formula & symmetry & case & theory & remark & result \\
\hline
gaseous SeF3⁻ & - & singlet, anion of: selenium trifluoride & ωB97X-D3(BJ) & - & shortest Se-F distance (center to ligand) 1.771 Å; longest Se-F distance (center to ligand) 1.919 Å; smallest F-Se-F angle 86 degrees; largest F-Se-F angle 172 degrees \\
Sr_Hf–V_O pair at the 180° (010) DW in polar o-phase Hf$_{0.5}$Zr$_{0.5}$O$_{2}$ (Pca2_1) & - & wall retaining the tetragonal pattern and polar-layer alignment, layer-by-layer cation order along [001], q = 0, defect at reduced coordinates (0, 0, 0) and (0.25, -0.25, 0.25) of the nonpolar parent structure, 3-fold oxygen site, 53 Å² of wall per defect & PBEsol on r2SCAN+rVV10 geometries & not checked against measurements; the defect partly reverses its neighbours; the defect changes its form as the wall passes & size of its energy difference between the two domains 0.914 eV \\
β-Ga$_{2}$O$_{3}$ & C2/m & substitutional magnesium on the gallium site, Ga site, CN = 6 (O), d$_{avg}$ = 2.00 Å, M = 2 μB (q = +1), 1 μB (q = 0), metastable at q = 0 & DFT-HSE06 & the carrier changes its orbital on the way; the host also self-traps holes; from an extrapolated curve; such barriers missed their lab check, and real ones can be far lower & classical capture barrier from the configuration-coordinate curves (hole capture at charge 0) 0.10 eV; Marcus capture barrier (hole capture at charge 0) 0.10 eV \\
initially bare InP(110), after adsorbing 4.1 HBr per nm² & - & removal of one surface atom as PBr3(g), 1.47 nm² cell & rev-vdW-DF2//r2SCAN+rVV10 & not checked against measurements; an upper bound & removal energy (at the easiest site found, with any ligands taken from the surface) 4.95 eV \\
B4 ZnO & - & Zn vacancy, -2 charge state, excluding phonon scattering by free carriers, isotropic average & HSE06 (partly with r2SCAN force constants) + T-matrix and Boltzmann transport & the same calculation in r2SCAN missed its lab check on dopants that give free carriers; the defect's scattering is probably a little low; a lower structure may have been missed; this charge state may not be the stable one; rough, as an atom is too loosely held to be harmonic & lattice thermal conductivity at 300 K (1e17 defects/cm³) 54.0 W/(m K); lattice thermal conductivity at 300 K (1e18 defects/cm³) 53.1 W/(m K); lattice thermal conductivity at 300 K (1e19 defects/cm³) 46.3 W/(m K); lattice thermal conductivity at 300 K (1e20 defects/cm³) 25.9 W/(m K); lattice thermal conductivity at 300 K (1e21 defects/cm³) 8.62 W/(m K) \\
Si(110), with one H on each top Si atom, after replacing 2.4 H per nm² by Br & - & removal of one surface atom as SiBr2(g), 1.25 nm² cell & r2SCAN+rVV10 & not checked against measurements; an upper bound & removal energy (at the easiest site found, with any ligands taken from the surface) 5.38 eV \\
the gas-phase dissociation TaF4(NHtBu) → TaF4 + NHtBu & - & - & r2SCAN-D4//ωB97X-D3(BJ) & not checked against measurements & bond dissociation energy at 0 K 3.91 eV \\
splitting of chemisorbed Al(CH$_{3}$)$_{3}$F into adsorbed Al(CH$_{3}$)$_{3}$ and a fluorine adatom on Al-terminated Al$_{3}$Ti(110) & - & - & harmonic transition-state theory on optB88-vdW//rev-vdW-DF2 & the same calculation in rev-vdW-DF2 missed its lab check on barriers & log10 of the forward rate constant in s⁻¹ (200 °C) 3.7; log10 of the forward rate constant in s⁻¹ (300 °C) 5.2; log10 of the forward rate constant in s⁻¹ (400 °C) 6.2; log10 of the backward rate constant in s⁻¹ (300 °C, per site at unit coverages) 8.2 \\
hcp Ru (11$\bar{2}$1)[1$\bar{1}$00] symmetric tilt grain boundary containing Co & - & area per solute atom of 0.84 nm² & DFT-r2SCAN & only its sign was checked against measurements; the host has moments that may be an artifact & Rice-Wang change in the work of separation per solute atom (negative if embrittling) (solute at its most stable site on either fracture surface) -0.53 eV; change in the work of separation per area (solute at its most stable site on either fracture surface) -0.10 J/m² \\
(10$\bar{1}$4) surface of CoCl$_{2}$ & - & reaction Co* + 2 Cl* + 2 THF(g) → Co vacancy + CoCl2(THF)2(g) at a top Co atom (originally bonded to 5 Cl), surface unit cell of 1.49 nm² & RPBE//r2SCAN+rVV10 & not checked against measurements & overall reaction energy per atom removed 0.02 eV \\
Ti$_{3}$AlC(001)/m-HfO$_{2}$(001)/Ti$_{3}$AlC(001) stack & - & Ti atom (bonded to 1 O at 1.94 Å, 1 C at 2.09 Å and 4 Al at 2.75 to 3.05 Å; in the electrode's outer plane) in a stack & DFT-r2SCAN & one small model of the interface; the stack's own moments are left out & Bader charge of Ti (ground state) 1.19 e \\
wurtzite Al0.75Sc0.25N with Si on 6.25% of the cation sites and compensating vacancies on 2.08% of the cation sites & - & stress-free, one quasi-random Al32Sc12Si3N48 cell & r2SCAN+rVV10 & - & mean Born effective charge of N (perpendicular to c) -2.70 e; mean Born effective charge of N (along c) -2.85 e \\